Simulation summary

* trigonal AgAl (space group P-3), neutral Al-site vacancy, periodic cell with 36 atoms: DFT (PBEsol) electronic density of states near the Fermi level (within about 0.4 eV) 0.269 states/eV per atom
* hexagonal Ti4C2SbP (space group P-6m2), neutral P-site vacancy, periodic cell with 32 atoms: DFT (PBEsol) electronic density of states near the Fermi level (within about 0.4 eV) 0.540 states/eV per atom
* tetragonal Cr3Al4 (space group I4/mmm), neutral Cr-site vacancy (8-fold site), periodic cell with 35 atoms: rVV10 electronic density of states near the Fermi level (within about 0.4 eV) 0.653 states/eV per atom, degree of spin polarisation around EF -0.64 %, total spin magnetic moment of the cell 7.475 μ_B, maximum spin magnetic moment on a single atom 1.822 μ_B
* tetragonal Ta4CuGa (space group P4/mcc), substitutional Nb on the Ta site, 1 in every 16 substituted: r²SCAN+SOC electronic density of states near the Fermi level (within about 0.4 eV) 0.703 states/eV per atom
* monoclinic Zr2VCoCu2 (space group C2/m): PBEsol+SOC electronic density of states near the Fermi level (within about 0.4 eV) 1.117 states/eV per atom
* tetragonal La2Rh3GaSi4 (space group P-4m2), neutral Rh-site vacancy (5-fold site), periodic cell with 30 atoms: TM electronic density of states near the Fermi level (within about 0.4 eV) 0.502 states/eV per atom
* cubic Sr4Sb3 (space group I-43d): rMS-RPBEl electronic density of states near the Fermi level (within about 0.4 eV) 0.779 states/eV per atom
* CuAl2-type FeSn2, substitutional Nb on the Fe site, 1 in every 8 substituted: r2SCAN meta-GGA (remark: not the ground state) electronic density of states near the Fermi level (within about 0.4 eV) 0.535 states/eV per atom, degree of spin polarisation around EF -22.02 %, total spin magnetic moment of the cell 14.9 μ_B, maximum spin magnetic moment on a single atom 2.612 μ_B
* Sr2Zn4AlSn3 (space group P-4m2), Na substituting for Sr, 1 in 8: DFT (PBEsol) electronic density of states near the Fermi level (within about 0.4 eV) 0.249 states/eV per atom
* monoclinic RuRh4 (space group C2/m), neutral O interstitial defect, periodic cell with 30 atoms: r2SCAN meta-GGA electronic density of states near the Fermi level (within about 0.4 eV) 1.134 states/eV per atom
* tetragonal BaAuIn2Ge (space group I4mm): HSE06 hybrid DFT electronic density of states near the Fermi level (within about 0.4 eV) 0.284 states/eV per atom
* tetragonal CoNi2Zn (space group I4/mmm): r2SCAN meta-GGA electronic density of states near the Fermi level (within about 0.4 eV) 0.751 states/eV per atom, degree of spin polarisation around EF -62.23 %, maximum spin magnetic moment on a single atom 1.987 μ_B
* monoclinic LaMoCuAl5 (space group C2): DFT (PBEsol) electronic density of states near the Fermi level (within about 0.4 eV) 0.515 states/eV per atom
* tetragonal NbFeNiGa (space group I-4m2), neutral Fe-on-Nb antisite, periodic cell with 32 atoms: DFT (PBEsol) electronic density of states near the Fermi level (within about 0.4 eV) 0.705 states/eV per atom, degree of spin polarisation around EF -0.66 %, total spin magnetic moment of the cell 3.168 μ_B, maximum spin magnetic moment on a single atom 2.453 μ_B
* ScPd2Zn3 (space group P6/mmm), Pt substituting for Pd, 16.7% Pt: vdW-DF3-opt2 electronic density of states near the Fermi level (within about 0.4 eV) 0.551 states/eV per atom
* tetragonal Pd5Se8 (space group I-4m2), neutral Pd-site vacancy (6-fold site), periodic cell with 26 atoms: r2SCAN meta-GGA electronic density of states near the Fermi level (within about 0.4 eV) 0.463 states/eV per atom
* hexagonal Zr2AgZn6 (space group P6/mmm), neutral Zr-site vacancy, periodic cell with 27 atoms: DFT (PBEsol) electronic density of states near the Fermi level (within about 0.4 eV) 0.512 states/eV per atom
* hexagonal Pd5AgSn3 (space group P6_3/mcm): r2SCAN meta-GGA electronic density of states near the Fermi level (within about 0.4 eV) 0.326 states/eV per atom
* NiAl (space group I41/amd), Cu substituting for Ni, 1 in 18: r2SCAN meta-GGA electronic density of states near the Fermi level (within about 0.4 eV) 0.245 states/eV per atom
* trigonal Ta3WCo8 (space group P3m1), substitutional Hf on the Ta site (next to 12 Co, 1 Ta and 3 W), 1 in every 9 substituted: DFT (PBEsol) electronic density of states near the Fermi level (within about 0.4 eV) 1.447 states/eV per atom
* TaIr (space group Pmma), Cr substituting for Ir (site 1 of 2), 1 in 12: OFR2 electronic density of states near the Fermi level (within about 0.4 eV) 0.795 states/eV per atom
* Co2HfSi2 (space group I4/mmm), Rh substituting for Si, 1 in 10: SG4 electronic density of states near the Fermi level (within about 0.4 eV) 0.608 states/eV per atom
* D024 TiPt3 (space group P63/mmc), Au substituting for Pt (site 1 of 2), 8.33% Au: optB88-vdW electronic density of states near the Fermi level (within about 0.4 eV) 0.653 states/eV per atom
* orthorhombic Ir4CuAl3 (space group Fmmm): HSE06 hybrid DFT (remark: doubtful) electronic density of states near the Fermi level (within about 0.4 eV) 0.225 states/eV per atom
* tetragonal Fe5Co (space group P4/mmm): r2SCAN meta-GGA electronic density of states near the Fermi level (within about 0.4 eV) 0.510 states/eV per atom, degree of spin polarisation around EF -37.06 %, maximum spin magnetic moment on a single atom 2.764 μ_B
* V3W3Mo (space group P-1): HSE06 hybrid DFT electronic density of states near the Fermi level (within about 0.4 eV) 0.584 states/eV per atom
* orthorhombic CuTiZrS4 (space group Imma): r²SCAN-L electronic density of states near the Fermi level (within about 0.4 eV) 0.493 states/eV per atom
* Heusler ZrAu2In (space group Fm-3m), neutral H interstitial defect, periodic cell with 32 atoms: r2SCAN meta-GGA electronic density of states near the Fermi level (within about 0.4 eV) 0.352 states/eV per atom
* Sr3Ga2GeSi (space group C2), Sb substituting for Ge, 1 in 5: HSE06 hybrid DFT electronic density of states near the Fermi level (within about 0.4 eV) 0.261 states/eV per atom
* rhombohedral Sc4NiCu2Ga (space group R-3m), neutral Ni-on-Ga antisite, periodic cell with 32 atoms: AM05 electronic density of states near the Fermi level (within about 0.4 eV) 0.751 states/eV per atom
* Pd7Ge (space group Fm-3m), neutral Pd vacancy (next to 12 Pd), 32-atom cell: vdW-DF2 electronic density of states near the Fermi level (within about 0.4 eV) 1.266 states/eV per atom
* tetragonal RhPt4Al5 (space group P4/m), neutral N interstitial defect, periodic cell with 30 atoms: HSE06 hybrid DFT electronic density of states near the Fermi level (within about 0.4 eV) 0.221 states/eV per atom